Calculated properties

Zr5NbC6 (space group C2/m) by PET-OMat-S (machine-learned potential) => bulk modulus 231 GPa
dizinc titanate (Zn2TiO4) (space group P4_322) by LDA (remark: doubtful: it includes the strain energy of another functional's geometry) => formation energy -2.4 eV per atom [experiment: formation enthalpy -1649.8 kJ/mol (tetragonal, 298 K)]
NiWO4 (space group P2/c), Sc substituting for W, 1 in 4 by r2SCAN+rVV10 (remark: not the ground state) => net spin moment of the cell 5 μB, largest spin moment on one atom 1.604 μB
dilithium oxide (Li2O) (space group Fm-3m) by HSE => formation energy -1.9 eV per atom [experiment: formation enthalpy -140 kcal/mol]